Calculated properties

DFT-r2SCAN gives the (110) surface of Ta$_{4}$MoVC$_{6}$ (C2/m, No. 12) (8.8-Å-thick slab) a specific surface energy of 2.37 J m⁻². DFT-HSE06 gives Nb substituting for Hf (6-fold site) in Ca4Hf4O11 (Pm) (1 in 8) (remark: doubtful: two programs disagree under PBEsol) a substitutional energy of 3.14 eV. DFT-r2SCAN predicts that C15 ZrMo2 (Fd-3m) has a lattice constant a of 7.600 Å. In experiments on it, a = 7.6 Å (C15). DFT-r2SCAN gives a Li substitutional on Pd (LiPd) (next to 3 La and 6 Zn) in La$_{3}$Pd$_{4}$Zn$_{4}$ (C2/m, No. 12) (1-in-12 replacement) a density of states N(E) averaged over approximately E$_{F}$ ± 0.4 eV of 0.541 states/eV per atom. vdW-DF3-opt1 gives neutral antisite Sn on the Ca sublattice (SnCa) in CaLaInSn (F$\bar{4}$3m, No. 216) (periodic cell with 32 atoms) a density of states N(E) averaged over approximately E$_{F}$ ± 0.4 eV of 0.672 states/eV per atom. DFT-PBEsol predicts that the (110) surface of YZrCo2 (P4/mmm) (9.0 Å film) has a density of states N(E) averaged over approximately E$_{F}$ ± 0.2 eV of 0.870 states/eV per atom. DFT-PBEsol gives the (001) surface of monoclinic RhBi$_{2}$ (6.2-Å-thick slab) a calculated E$_{gap}$ of 0.00 eV. As measured, bulk RhBi2 (phase not stated) has a band gap of 0 eV (a metal, no gap). DFT-HSE06 gives a neutral Sr vacancy (VSr) in Sr$_{2}$PtH$_{4}$ (I4/mmm, No. 139) (periodic cell with 35 atoms) a calculated widest DOS gap near the Fermi level E$_{F}$ of 1.358 eV and a calculated HOMO-LUMO gap of 1.358 eV.